Crystal; Symmetry; Case; Method; Remark; Result
SnGeTe3; Ima2; (010) surface, 6.3 Å film; HSE; -; average DOS within approximately ±0.2 eV of the Fermi level 0.158 states/eV per atom
Pd2Bi; P-62m; (10-10) surface, 20.0 Å film; r2SCAN+SOC; -; average DOS within approximately ±0.2 eV of the Fermi level 0.473 states/eV per atom
FePt8 (100); I4/mmm; film 8.3 angstroms in thickness; HSE; -; "average DOS within approximately ±0.2 eV of the Fermi level 0.487 states/eV per atom; spin polarization P close to the Fermi level -9.74 %; highest spin moment of any atom 3.821 μ_B"
MgYNi2Ga2; P-3m1; (10-10) surface, 3.6 Å film; GGA-PBEsol; -; average DOS within approximately ±0.2 eV of the Fermi level 0.676 states/eV per atom
Pt5PdGe2Si; Amm2; -; r²SCAN; doubtful: the k-mesh, or the interpolation on it, may be too coarse; average DOS within approximately ±0.2 eV of the Fermi level 0.240 states/eV per atom
Ag7Cu (110); P4/mmm; film 8.1 angstroms in thickness; HSE; doubtful; average DOS within approximately ±0.2 eV of the Fermi level 0.266 states/eV per atom
AgSn2Sb; R-3m; -; GGA-PBEsol; -; "average DOS within approximately ±0.2 eV of the Fermi level 0.426 states/eV per atom; average band velocity magnitude at E_F 9.523 10⁵ m/s; VRH shear modulus G 15.85 GPa; isotropic Young's modulus in the Voigt–Reuss–Hill (VRH) scheme 43.80 GPa; elastic stiffness constant C11 84.69 GPa; elastic stiffness constant C12 45.71 GPa"
Ti3TaGa2C2 (11-20); P3m1; film 4.6 angstroms in thickness; r²SCAN; -; average DOS within approximately ±0.2 eV of the Fermi level 0.657 states/eV per atom
Ti4Ga5Sn; P4/m; -; HSE; -; average DOS within approximately ±0.2 eV of the Fermi level 0.297 states/eV per atom
ZrCu3 (0001); P6_3/mmc; film 8.4 angstroms in thickness; r²SCAN; -; average DOS within approximately ±0.2 eV of the Fermi level 0.751 states/eV per atom
MnFe3Ni; R3m; -; r²SCAN; -; "average DOS within approximately ±0.2 eV of the Fermi level 0.868 states/eV per atom; spin polarization P close to the Fermi level -33.26 %; highest spin moment of any atom 2.713 μ_B"
LaPdZn2Si (100); Imm2; film 8.5 angstroms in thickness; r2SCAN+SOC; -; average DOS within approximately ±0.2 eV of the Fermi level 0.444 states/eV per atom